BaNi2Ge2 (I4/mmm) by r2SCAN meta-GGA => per-atom electron population of the occupied Ge(4p) states 3.3, occupied Ge 4p band center relative to the Fermi level -2.97 eV